Formula, Space group, Functional, Volume [Å³ per atom]
monoclinic C10H14Cl2F5N3Ti, C2/c, r2SCAN+rVV10, 10
orthorhombic Au2 Sc1 Y1, Amm2, r²SCAN, 22
tetragonal Al1 Ga4 Sr2 Zn3, P-4m2, r²SCAN, 20
cubic Mn1 O6 Os1 Tl2, Fm-3m, r2SCAN+U, 13
rhombohedral Cd1 F6 Ir1, R-3, r²SCAN, 14
orthorhombic Cu1 Ge1 Se3 Y1, Cmcm, r²SCAN, 24
monoclinic Co1 F6 K1 Rb2, C2/m, r2SCAN+U, 17
Mg6Zn2In, Immm, r²SCAN, 21
monoclinic Au6 Sb1 Sn2, C2/m, r²SCAN, 21
ScMg15, P-6m2, r²SCAN, 23
hexagonal Hf1 Mn2, P6_3/mmc, r²SCAN, 16
orthorhombic Ba1 La3 Ru1, Pmmm, r²SCAN, 40